Relaxed structures from a DFT study of the reaction O-H* + SiH2(NEt2)2 → O-SiH2(NEt2)* + HNEt2 (first ligand exchange) on hydroxylated monoclinic ZrO2(-111), with 2.3 terminal OH, 2.3 bridging OH and 2.3 H2O per nm²

They can include metastable forms and reference structures, such as a clean host or a free molecule. Learned potentials proposed many of the starting structures, and made any amorphous part.

A slab (C8H46N2O84SiZr36), relaxed in r2SCAN+rVV10 with the first 54 atoms held:
177
Lattice="11.9703 0 0 -4.9808 11.1149 0 0 0 30" pbc="T T F"
H 5.86 0.413 6.001
H 0.212 4.119 6
H 6.529 7.819 6
H 2.756 1.686 6.136
H 9.077 5.382 6.142
H 3.428 9.094 6.138
O 3.111 2.58 6.241
H 2.304 3.185 6.204
O -2.541 6.278 6.242
H 8.622 6.88 6.203
O 3.781 9.988 6.242
H 2.974 10.592 6.203
O 6.649 0.411 6.551
O 0.999 4.117 6.552
O 7.317 7.815 6.551
H 7.423 2.475 6.791
H 1.771 6.178 6.793
H -3.879 9.885 6.791
O 7.936 3.178 7.227
O 2.284 6.882 7.227
O -3.366 10.587 7.227
O 10.723 0.509 7.805
O 5.073 4.215 7.805
O -0.578 7.92 7.805
O 4.259 0.51 7.94
O -1.391 4.214 7.941
O 4.928 7.92 7.941
Zr 9.599 2.321 8.351
Zr 3.822 2.596 8.441
Zr 3.948 6.026 8.35
Zr -1.828 6.301 8.441
Zr -1.702 9.731 8.35
Zr 4.492 10.006 8.441
O 8.315 0.715 8.514
O 2.665 4.42 8.515
O -2.986 8.125 8.513
Zr 6.312 0.16 8.611
O 1.773 2 8.566
Zr 0.662 3.865 8.612
O 8.094 5.705 8.568
Zr 6.982 7.569 8.611
O 2.442 9.41 8.565
Zr 0.514 0.441 8.912
Zr 6.833 4.146 8.912
Zr 1.183 7.851 8.912
O 5.869 2.146 9.228
O 0.219 5.851 9.228
O 6.539 9.556 9.228
O -0.573 2.288 9.497
O 5.747 5.994 9.497
O 0.096 9.698 9.497
O 8.567 3.174 9.825
O 2.917 6.88 9.825
O -2.733 10.584 9.825
O 3.773 2.892 10.493
O -1.88 6.595 10.492
O 4.439 10.306 10.497
O 6.676 0.198 10.88
O 1.023 3.902 10.88
O 7.342 7.609 10.878
O 0.22 0.336 11.049
O 6.54 4.036 11.048
O 0.891 7.745 11.047
Zr 5.521 2.041 11.401
Zr -0.134 5.745 11.399
Zr 6.182 9.455 11.402
O 4.25 0.457 11.656
Zr -0.258 2.346 11.673
O -1.401 4.161 11.669
Zr 6.063 6.047 11.655
O 4.917 7.868 11.658
Zr 0.413 9.755 11.658
O 9.734 1.734 11.837
O 4.085 5.438 11.837
Zr 2.937 7.26 11.843
O -1.565 9.146 11.836
Zr -2.712 10.969 11.842
Zr 8.589 3.549 11.851
Zr 8.469 0.151 12.086
Zr 2.821 3.85 12.074
Zr -2.831 7.562 12.068
O 1.789 1.86 12.445
O 8.109 5.559 12.444
O 2.458 9.268 12.45
O 7.311 1.996 12.619
O 1.657 5.7 12.611
O -3.993 9.413 12.608
O 4.569 2.992 12.986
O -1.078 6.713 12.978
O 5.237 10.418 12.991
O -0.26 2.674 13.707
O 6.065 6.399 13.682
O 0.42 10.11 13.691
O 8.918 3.603 14.022
O 3.256 7.307 13.996
O -2.388 11.014 13.998
O 2.471 3.747 14.233
O -3.186 7.46 14.215
O 8.111 0.042 14.252
Zr 1.501 1.746 14.587
Zr 7.814 5.458 14.576
Zr 2.171 9.156 14.585
Zr 7.681 2.024 14.893
O 6.563 3.896 14.928
Zr 2.019 5.725 14.858
O 0.915 7.595 14.934
O 6.331 8.869 14.936
Zr -3.634 9.429 14.855
O 0.255 0.173 14.979
O 5.676 1.464 14.984
Zr 4.516 3.298 15.03
O 0.007 5.173 14.963
Zr -1.141 7.012 15.016
Zr 5.186 10.706 15.041
Zr -1.271 3.583 15.203
Zr 5.044 7.281 15.156
Zr -0.604 10.989 15.161
O 9.727 1.655 15.563
O 4.064 5.382 15.554
O -1.587 9.09 15.556
O 3.269 1.683 15.69
O -2.399 5.429 15.668
O 3.925 9.084 15.685
O 0.48 2.734 16.241
O 6.722 6.443 16.267
O 1.061 10.117 16.284
H 0.958 3.461 16.68
H 7.238 7.178 16.655
H 1.581 10.805 16.731
O 1.672 5.466 16.925
O -3.983 9.028 16.911
O 7.327 1.873 16.963
O 5.201 3.333 17.238
O -0.42 7.029 17.244
O 5.85 10.524 17.25
H 6.036 2.746 17.257
H 5.538 4.238 17.307
H 0.387 6.422 17.261
H -0.055 7.925 17.302
H 6.678 9.95 17.261
H -1.518 3.918 17.427
H -3.183 9.016 17.445
H 11.117 0.294 17.52
H 2.473 5.447 17.458
H 8.06 2.002 17.578
H 8.331 4.636 17.721
H 2.27 2.582 18.219
H 10.745 1.688 18.458
Si -1.402 3.132 18.698
C 8.183 4.567 18.8
H 7.135 4.287 18.96
H -2.526 6.293 19.133
H 7.72 6.659 19.052
C 2.353 2.776 19.288
N 9.007 3.475 19.328
H 2.766 3.777 19.423
H -0.424 5.608 19.396
C 8.452 5.934 19.416
N -0.009 3.575 19.57
H 3.081 2.071 19.699
H 0.625 1.611 19.805
H 1.209 5.252 19.884
C 1.01 2.618 19.991
C 0.168 4.947 20.035
H 9.148 0.902 20.323
H 7.462 2.746 20.512
H 8.387 5.909 20.506
C 8.534 2.961 20.612
C 9.256 1.702 21.059
H 1.153 2.694 21.078
H 10.322 1.883 21.217
H 8.624 3.727 21.396
C -0.235 5.149 21.491
H -1.289 4.9 21.631
H -0.086 6.188 21.792
H 8.838 1.353 22.004
H 0.354 4.521 22.162

A slab (C8H46N2O84SiZr36), relaxed in r2SCAN+rVV10 with the first 54 atoms held:
177
Lattice="11.9703 0 0 -4.9808 11.1149 0 0 0 30" pbc="T T F"
H 5.86 0.413 6.001
H 0.212 4.119 6
H 6.529 7.819 6
H 2.756 1.686 6.136
H 9.077 5.382 6.142
H 3.428 9.094 6.138
O 3.111 2.58 6.241
H 2.304 3.185 6.204
O -2.541 6.278 6.242
H 8.622 6.88 6.203
O 3.781 9.988 6.242
H 2.974 10.592 6.203
O 6.649 0.411 6.551
O 0.999 4.117 6.552
O 7.317 7.815 6.551
H 7.423 2.475 6.791
H 1.771 6.178 6.793
H -3.879 9.885 6.791
O 7.936 3.178 7.227
O 2.284 6.882 7.227
O -3.366 10.587 7.227
O 10.723 0.509 7.805
O 5.073 4.215 7.805
O -0.578 7.92 7.805
O 4.259 0.51 7.94
O -1.391 4.214 7.941
O 4.928 7.92 7.941
Zr 9.599 2.321 8.351
Zr 3.822 2.596 8.441
Zr 3.948 6.026 8.35
Zr -1.828 6.301 8.441
Zr -1.702 9.731 8.35
Zr 4.492 10.006 8.441
O 8.315 0.715 8.514
O 2.665 4.42 8.515
O -2.986 8.125 8.513
Zr 6.312 0.16 8.611
O 1.773 2 8.566
Zr 0.662 3.865 8.612
O 8.094 5.705 8.568
Zr 6.982 7.569 8.611
O 2.442 9.41 8.565
Zr 0.514 0.441 8.912
Zr 6.833 4.146 8.912
Zr 1.183 7.851 8.912
O 5.869 2.146 9.228
O 0.219 5.851 9.228
O 6.539 9.556 9.228
O -0.573 2.288 9.497
O 5.747 5.994 9.497
O 0.096 9.698 9.497
O 8.567 3.174 9.825
O 2.917 6.88 9.825
O -2.733 10.584 9.825
O 3.769 2.894 10.496
O -1.878 6.596 10.494
O 4.44 10.298 10.492
O 6.672 0.199 10.878
O 1.025 3.903 10.88
O 7.342 7.607 10.88
O 0.222 0.334 11.047
O 6.54 4.041 11.048
O 0.89 7.741 11.048
Zr 5.513 2.045 11.402
Zr -0.13 5.746 11.402
Zr 6.185 9.45 11.399
O 4.247 0.458 11.659
Zr -0.256 2.344 11.659
O -1.399 4.162 11.661
Zr 6.062 6.05 11.674
O 4.92 7.866 11.672
Zr 0.412 9.752 11.655
O 9.735 1.736 11.833
Zr 8.588 3.559 11.843
O 4.084 5.439 11.836
Zr 2.939 7.255 11.85
O -1.567 9.143 11.835
Zr -2.713 10.965 11.843
Zr 8.469 0.153 12.069
Zr 2.82 3.854 12.084
Zr -2.829 7.555 12.075
O 1.787 1.857 12.45
O 8.11 5.564 12.446
O 2.458 9.264 12.444
O 7.308 2.004 12.608
O 1.661 5.701 12.618
O -3.994 9.405 12.613
O 4.569 3.009 12.99
O -1.078 6.704 12.986
O 5.244 10.423 12.979
O -0.255 2.689 13.693
O 6.059 6.375 13.708
O 0.412 10.099 13.682
O 8.911 3.602 14
O 3.264 7.308 14.02
O -2.396 11.01 13.996
O 8.113 0.052 14.214
O 2.46 3.743 14.246
O -3.179 7.45 14.232
Zr 1.5 1.745 14.588
Zr 7.819 5.451 14.591
Zr 2.162 9.163 14.577
O 5.66 1.459 14.935
Zr 7.666 2.018 14.859
Zr 2.029 5.725 14.884
O 0.916 7.597 14.944
Zr -3.633 9.426 14.856
O 0.249 0.181 14.955
Zr 4.516 3.295 15.04
O 6.574 3.879 14.982
O 0.021 5.168 14.969
Zr -1.134 7 15.031
O 6.325 8.876 14.956
Zr 5.179 10.717 15.017
Zr -1.273 3.577 15.162
Zr 5.045 7.289 15.201
Zr -0.608 10.985 15.155
O 9.714 1.676 15.561
O 4.073 5.358 15.557
O -1.587 9.087 15.557
O 3.256 1.673 15.685
O -2.38 5.387 15.691
O 3.919 9.138 15.663
O 6.8 6.448 16.245
O 0.397 2.719 16.28
O 1.07 10.148 16.265
H 0.913 3.419 16.715
H 7.29 7.188 16.652
H 1.587 10.881 16.655
O 7.313 1.631 16.914
O -3.978 9.109 16.921
O 1.668 5.518 16.952
O -0.442 7.026 17.249
H 11.248 0.468 17.336
H 6.005 2.552 17.265
O 5.174 3.121 17.252
H 0.377 6.426 17.27
H -0.086 7.924 17.316
H 6.686 10.078 17.273
O 5.89 10.694 17.254
H 4.721 7.595 17.38
H -3.166 9.101 17.438
H 8.109 1.617 17.454
H 5.45 4.005 17.533
H 2.418 5.586 17.553
H 2.489 8.239 17.767
H 5 5.422 18.471
H 7.525 5.845 18.64
Si 4.885 6.883 18.692
H 3.708 10.081 18.792
C 2.478 8.308 18.858
H 1.978 10.413 18.952
H 1.466 8.031 19.174
C 2.783 9.744 19.266
N 3.411 7.331 19.419
H 7.346 9.096 19.546
C 7.448 6.383 19.59
N 6.293 7.284 19.554
H 8.354 6.995 19.658
H 5.621 9.23 19.821
H 2.416 4.837 20.109
C 6.501 8.631 20.071
H 1.112 6.024 20.154
H 2.894 9.83 20.349
H 6.522 4.733 20.634
H 8.287 4.738 20.722
C 7.4 5.376 20.733
C 2.018 5.691 20.663
C 3.054 6.807 20.735
H 3.963 6.436 21.222
H 2.686 7.626 21.365
C 6.736 8.688 21.575
H 1.74 5.351 21.663
H 7.343 5.871 21.703
H 7.65 8.163 21.856
H 6.835 9.725 21.903
H 5.902 8.232 22.113

A slab (C8H46N2O84SiZr36), relaxed in r2SCAN+rVV10 with the first 54 atoms held:
177
Lattice="11.9703 0 0 -4.9808 11.1149 0 0 0 30" pbc="T T F"
H 5.86 0.413 6.001
H 0.212 4.119 6
H 6.529 7.819 6
H 2.756 1.686 6.136
H 9.077 5.382 6.142
H 3.428 9.094 6.138
O 3.111 2.58 6.241
H 2.304 3.185 6.204
O -2.541 6.278 6.242
H 8.622 6.88 6.203
O 3.781 9.988 6.242
H 2.974 10.592 6.203
O 6.649 0.411 6.551
O 0.999 4.117 6.552
O 7.317 7.815 6.551
H 7.423 2.475 6.791
H 1.771 6.178 6.792
H -3.879 9.885 6.791
O 7.936 3.178 7.227
O 2.284 6.882 7.227
O -3.366 10.587 7.227
O 10.723 0.509 7.805
O 5.073 4.215 7.805
O -0.578 7.92 7.805
O 4.259 0.51 7.94
O -1.391 4.214 7.941
O 4.928 7.92 7.941
Zr 9.599 2.321 8.351
Zr 3.822 2.596 8.441
Zr 3.948 6.026 8.35
Zr -1.828 6.301 8.441
Zr -1.702 9.731 8.35
Zr 4.492 10.006 8.441
O 8.315 0.715 8.514
O 2.665 4.42 8.515
O -2.986 8.125 8.513
Zr 6.312 0.16 8.612
O 1.773 2 8.566
Zr 0.662 3.864 8.612
O 8.094 5.704 8.568
Zr 6.982 7.569 8.612
O 2.442 9.41 8.565
Zr 0.514 0.441 8.912
Zr 6.834 4.146 8.912
Zr 1.183 7.85 8.912
O 5.869 2.146 9.228
O 0.219 5.851 9.228
O 6.539 9.556 9.228
O -0.573 2.288 9.497
O 5.747 5.994 9.497
O 0.096 9.698 9.497
O 8.567 3.174 9.825
O 2.917 6.88 9.825
O -2.733 10.584 9.825
O 3.77 2.896 10.496
O -1.877 6.599 10.493
O 4.441 10.3 10.491
O 6.673 0.199 10.878
O 1.025 3.903 10.88
O 7.343 7.607 10.88
O 0.222 0.335 11.047
O 6.54 4.041 11.048
O 0.89 7.741 11.049
Zr 5.513 2.045 11.402
Zr -0.13 5.747 11.401
Zr 6.186 9.45 11.399
O 4.247 0.458 11.657
Zr -0.256 2.346 11.659
O -1.401 4.162 11.655
Zr 6.062 6.051 11.673
O 4.919 7.866 11.667
Zr 0.413 9.753 11.655
O 9.737 1.736 11.837
Zr 8.589 3.559 11.842
O 4.084 5.439 11.838
O -1.565 9.143 11.838
Zr -2.713 10.964 11.844
Zr 2.94 7.255 11.85
Zr 8.47 0.152 12.069
Zr 2.82 3.855 12.085
Zr -2.829 7.556 12.075
O 1.789 1.858 12.449
O 8.109 5.566 12.445
O 2.459 9.264 12.443
O 7.308 2.003 12.608
O 1.661 5.702 12.619
O -3.993 9.405 12.611
O 4.567 3.007 12.991
O -1.081 6.699 12.987
O 5.241 10.415 12.98
O -0.249 2.704 13.69
O 6.061 6.384 13.707
O 0.415 10.104 13.682
O 8.913 3.606 13.998
O 3.269 7.309 14.021
O -2.393 11.012 13.996
O 8.114 0.051 14.216
O 2.462 3.747 14.25
O -3.179 7.454 14.235
Zr 1.502 1.747 14.585
Zr 7.821 5.452 14.586
Zr 2.165 9.164 14.576
O 0.244 0.187 14.927
O 5.661 1.461 14.938
Zr 7.667 2.021 14.855
Zr 2.031 5.729 14.888
O 0.915 7.601 14.931
Zr -3.631 9.431 14.86
Zr 4.517 3.297 15.041
O 6.574 3.88 14.971
O 0.025 5.171 14.981
Zr -1.133 7.004 15.032
O 6.329 8.878 14.971
Zr 5.179 10.718 15.018
Zr -1.273 3.581 15.161
Zr 5.048 7.289 15.206
Zr -0.606 10.986 15.155
O 9.715 1.681 15.555
O 4.075 5.36 15.562
O -1.584 9.087 15.555
O 3.255 1.674 15.687
O -2.381 5.388 15.691
O 3.921 9.135 15.668
O 6.797 6.431 16.243
O 0.393 2.709 16.282
O 1.072 10.148 16.265
H 0.911 3.4 16.728
H 7.277 7.153 16.687
H 1.59 10.881 16.655
O 7.32 1.634 16.912
O -3.971 9.2 16.931
O 1.674 5.562 16.956
O 5.182 3.123 17.249
O -0.443 7.037 17.243
O 5.899 10.74 17.242
H 11.231 0.525 17.311
H 6.014 2.555 17.262
H 0.388 6.447 17.26
H -0.104 7.941 17.313
H 6.715 10.142 17.26
H 8.119 1.622 17.448
H 4.805 7.605 17.423
H 5.455 4.007 17.532
H -3.17 9.204 17.463
H 2.411 5.668 17.569
H 2.557 8.288 17.734
H 8.536 6.223 18.206
H 5.016 5.394 18.53
Si 4.902 6.858 18.72
C 2.499 8.308 18.824
H 3.772 10.051 18.908
H 2.045 10.419 18.972
H 1.468 8.041 19.084
C 8.645 6.442 19.269
C 2.812 9.717 19.31
N 3.384 7.282 19.376
H -2.904 7.444 19.368
H 5.898 9.304 19.412
N 6.295 7.267 19.604
H 9.379 5.744 19.679
H 6.921 5.301 19.848
H 7.537 8.935 19.873
H 2.278 4.807 19.981
H 1.02 6.043 20.023
C 7.319 6.307 20.008
C 6.495 8.645 20.047
H 2.856 9.763 20.401
C 1.901 5.663 20.544
C 2.977 6.735 20.669
H 7.49 6.399 21.088
H 3.859 6.316 21.167
H 2.626 7.549 21.316
H 1.585 5.313 21.529
C 6.121 8.871 21.507
H 5.062 8.657 21.664
H 6.307 9.908 21.795
H 6.7 8.232 22.175

A slab (C4H35NO84SiZr36), relaxed in r2SCAN+rVV10 with the first 54 atoms held:
161
Lattice="11.9703 0 0 -4.9808 11.1149 0 0 0 30" pbc="T T F"
H 5.86 0.413 6.001
H 0.212 4.119 6
H 6.529 7.819 6
H 2.756 1.686 6.136
H 9.077 5.382 6.142
H 3.428 9.094 6.138
O 3.111 2.58 6.241
H 2.304 3.185 6.204
O -2.541 6.278 6.242
H 8.622 6.88 6.203
O 3.781 9.988 6.242
H 2.974 10.592 6.203
O 6.649 0.411 6.551
O 0.999 4.117 6.552
O 7.317 7.815 6.551
H 7.423 2.475 6.791
H 1.771 6.178 6.793
H -3.879 9.885 6.791
O 7.936 3.178 7.227
O 2.284 6.882 7.227
O -3.366 10.587 7.227
O 10.723 0.509 7.805
O 5.073 4.215 7.805
O -0.578 7.92 7.805
O 4.259 0.51 7.94
O -1.391 4.214 7.941
O 4.928 7.92 7.941
Zr 9.599 2.321 8.351
Zr 3.822 2.596 8.441
Zr 3.948 6.026 8.35
Zr -1.828 6.301 8.441
Zr -1.702 9.731 8.35
Zr 4.492 10.006 8.441
O 8.315 0.715 8.514
O 2.665 4.42 8.515
O -2.986 8.125 8.513
Zr 6.312 0.16 8.611
O 1.773 2 8.566
Zr 0.662 3.865 8.612
O 8.094 5.705 8.568
Zr 6.982 7.569 8.611
O 2.442 9.41 8.565
Zr 0.514 0.441 8.912
Zr 6.833 4.146 8.912
Zr 1.183 7.851 8.912
O 5.869 2.146 9.228
O 0.219 5.851 9.228
O 6.539 9.556 9.228
O -0.573 2.288 9.497
O 5.747 5.994 9.497
O 0.096 9.698 9.497
O 8.567 3.174 9.825
O 2.917 6.88 9.825
O -2.733 10.584 9.825
O 3.781 2.915 10.493
O -1.867 6.615 10.486
O 4.445 10.324 10.491
O 6.681 0.21 10.876
O 1.028 3.909 10.885
O 7.35 7.612 10.874
O 0.89 7.747 11.049
O 0.218 0.344 11.052
O 6.539 4.036 11.052
Zr 5.521 2.043 11.394
Zr -0.126 5.746 11.394
Zr 6.187 9.458 11.393
O 4.241 0.455 11.595
O -1.407 4.159 11.617
O 4.913 7.869 11.614
Zr -0.267 2.363 11.7
Zr 6.063 6.054 11.657
Zr 0.414 9.763 11.657
Zr 2.941 7.27 11.838
Zr -2.712 10.981 11.836
O 9.74 1.739 11.873
Zr 8.596 3.56 11.851
O 4.095 5.436 11.87
O -1.547 9.144 11.882
Zr 8.467 0.153 12.081
Zr 2.819 3.853 12.079
Zr -2.827 7.558 12.061
O 1.776 1.875 12.434
O 8.113 5.567 12.428
O 2.462 9.281 12.43
O 7.313 2.005 12.628
O 1.665 5.707 12.612
O -3.985 9.418 12.594
O 4.538 2.917 12.998
O -1.106 6.626 12.984
O 5.222 10.389 12.98
O -0.238 2.787 13.746
O 6.096 6.475 13.67
O 0.477 10.251 13.671
O 8.96 3.634 14.032
O 3.298 7.348 13.98
O -2.359 11.055 13.975
O 2.469 3.775 14.248
O -3.171 7.48 14.206
O 8.112 0.06 14.251
Zr 1.51 1.768 14.564
Zr 7.832 5.48 14.553
Zr 2.189 9.172 14.564
O 0.873 7.633 14.653
O 6.544 3.925 14.753
Zr 2.047 5.781 14.841
Zr -3.617 9.448 14.823
O 0.263 0.178 14.863
Zr 7.709 2.069 14.854
Zr 4.535 3.326 15.022
Zr -1.109 7.049 15.004
O 6.353 8.876 14.964
Zr 5.201 10.717 15.018
Zr -0.591 11.028 15.149
O 5.745 1.492 15.178
O 0.095 5.198 15.227
Zr 5.054 7.308 15.159
Zr -1.276 3.613 15.325
O 9.754 1.64 15.511
O 4.1 5.368 15.49
O -1.57 9.136 15.498
O -2.367 5.461 15.627
O 3.273 1.706 15.686
O 3.938 9.122 15.684
O 0.439 2.573 16.281
O 6.723 6.414 16.271
O 1.007 9.996 16.284
H 7.243 7.136 16.675
O 2.05 6.481 16.82
O 7.642 2.53 16.921
H 0.981 3.072 16.899
O -3.924 9.078 16.891
H 1.55 10.525 16.877
H -0.148 8.33 17.116
H 6.167 3.12 17.219
O 5.263 3.559 17.207
H 5.461 4.508 17.222
H 0.618 6.978 17.188
O -0.318 7.374 17.158
H 6.779 10.023 17.218
O 5.978 10.638 17.202
H 11.319 0.413 17.327
H 2.714 6.147 17.427
H -3.119 9.085 17.418
H 0.45 4.721 17.824
H 8.433 5.092 17.832
N 9.95 3.659 18.033
H -1.945 5.77 18.014
Si 8.702 2.397 18.131
H 9.401 1.101 18.226
C 9.365 4.992 18.393
H -0.451 2.384 18.541
C 0.233 4.401 18.846
C -0.853 3.337 18.888
H 1.151 4.017 19.297
H 7.941 2.581 19.398
H -0.05 5.302 19.39
H -1.164 3.182 19.93
C 9.095 5.239 19.874
H 8.621 6.218 19.972
H 8.424 4.499 20.31
H -1.962 5.263 20.469

A slab (C4H35NO84SiZr36), relaxed in r2SCAN+rVV10 with the first 54 atoms held:
161
Lattice="11.9703 0 0 -4.9808 11.1149 0 0 0 30" pbc="T T F"
H 5.86 0.413 6.001
H 0.212 4.119 6
H 6.529 7.819 6
H 2.756 1.686 6.136
H 9.077 5.382 6.142
H 3.428 9.094 6.138
O 3.111 2.58 6.241
H 2.304 3.185 6.204
O -2.541 6.278 6.242
H 8.622 6.88 6.203
O 3.781 9.988 6.242
H 2.974 10.592 6.203
O 6.649 0.411 6.551
O 0.999 4.117 6.552
O 7.317 7.815 6.551
H 7.423 2.475 6.791
H 1.771 6.178 6.793
H -3.879 9.885 6.791
O 7.936 3.178 7.227
O 2.284 6.882 7.227
O -3.366 10.587 7.227
O 10.723 0.509 7.805
O 5.073 4.215 7.805
O -0.578 7.92 7.805
O 4.259 0.51 7.94
O -1.391 4.214 7.941
O 4.928 7.92 7.941
Zr 9.599 2.321 8.351
Zr 3.822 2.596 8.441
Zr 3.948 6.026 8.35
Zr -1.828 6.301 8.441
Zr -1.702 9.731 8.35
Zr 4.492 10.006 8.441
O 8.315 0.715 8.514
O 2.665 4.42 8.515
O -2.986 8.125 8.513
Zr 6.312 0.16 8.611
O 1.773 2 8.566
Zr 0.662 3.865 8.612
O 8.094 5.705 8.568
Zr 6.982 7.569 8.611
O 2.442 9.41 8.565
Zr 0.514 0.441 8.912
Zr 6.833 4.146 8.912
Zr 1.183 7.851 8.912
O 5.869 2.146 9.228
O 0.219 5.851 9.228
O 6.539 9.556 9.228
O -0.573 2.288 9.497
O 5.747 5.994 9.497
O 0.096 9.698 9.497
O 8.567 3.174 9.825
O 2.917 6.88 9.825
O -2.733 10.584 9.825
O 3.779 2.91 10.492
O -1.869 6.611 10.486
O 4.444 10.319 10.495
O 6.68 0.208 10.877
O 1.027 3.908 10.887
O 7.348 7.613 10.875
O 0.891 7.747 11.048
O 0.218 0.342 11.052
O 6.538 4.035 11.051
Zr 5.52 2.042 11.393
Zr -0.126 5.746 11.395
Zr 6.186 9.459 11.397
O 4.242 0.455 11.604
O -1.405 4.158 11.627
O 4.915 7.869 11.627
Zr -0.267 2.361 11.702
Zr 6.064 6.05 11.654
Zr 0.414 9.761 11.657
Zr 2.94 7.269 11.838
Zr -2.712 10.98 11.836
O 9.737 1.738 11.864
Zr 8.597 3.558 11.85
O 4.092 5.436 11.863
O -1.55 9.144 11.877
Zr 8.468 0.151 12.084
Zr 2.818 3.853 12.079
Zr -2.826 7.557 12.06
O 1.775 1.871 12.438
O 8.115 5.564 12.426
O 2.461 9.278 12.434
O 7.313 2.003 12.626
O 1.664 5.71 12.612
O -3.986 9.419 12.598
O 4.542 2.925 12.995
O -1.101 6.637 12.981
O 5.231 10.404 12.989
O -0.252 2.752 13.75
O 6.091 6.446 13.667
O 0.468 10.233 13.674
O 8.956 3.633 14.031
O 3.291 7.349 13.986
O -2.375 11.047 13.979
O 2.467 3.772 14.241
O -3.171 7.47 14.204
O 8.108 0.051 14.252
Zr 1.502 1.764 14.572
Zr 7.831 5.471 14.553
Zr 2.188 9.173 14.57
O 0.873 7.635 14.68
Zr 7.702 2.063 14.846
O 6.545 3.917 14.769
Zr 2.04 5.776 14.843
Zr -3.623 9.437 14.825
O 0.264 0.161 14.948
O 6.347 8.857 14.919
Zr 4.529 3.321 15.02
Zr -1.115 7.04 15.005
Zr 5.215 10.723 15.029
Zr 5.055 7.297 15.145
Zr -0.601 11.021 15.147
O 5.733 1.483 15.157
O 0.078 5.204 15.194
Zr -1.278 3.607 15.337
O 9.74 1.637 15.501
O 4.094 5.363 15.49
O -1.581 9.132 15.51
O -2.374 5.454 15.64
O 3.27 1.703 15.684
O 3.935 9.12 15.712
O 0.471 2.638 16.241
O 6.719 6.414 16.27
O 1.004 10.008 16.289
H 7.248 7.14 16.658
O 2.023 6.416 16.841
O 7.613 2.466 16.923
H 0.998 3.063 16.922
O -3.949 8.997 16.886
H 1.537 10.583 16.85
H -0.162 8.302 17.137
H 6.151 3.089 17.223
O 5.257 3.546 17.209
H 5.475 4.491 17.216
H 0.594 6.941 17.204
O -0.336 7.346 17.17
H 6.762 9.884 17.228
O 5.912 10.438 17.241
H 2.694 6.071 17.433
H -3.148 9.025 17.419
H 5.255 9.915 17.711
H 8.463 5.029 17.84
H 0.447 4.668 17.863
N 9.961 3.57 17.993
H -1.908 5.679 18.046
Si 8.71 2.306 18.095
H 9.397 1.003 18.151
H -0.448 2.263 18.433
C 9.392 4.897 18.4
C -0.841 3.198 18.834
C 0.243 4.268 18.859
H 1.168 3.852 19.266
H 7.991 2.474 19.39
H -0.032 5.123 19.477
H -1.16 2.992 19.866
C 9.12 5.103 19.887
H 8.687 6.097 20.015
H 8.416 4.377 20.293
H -1.942 5.067 20.489
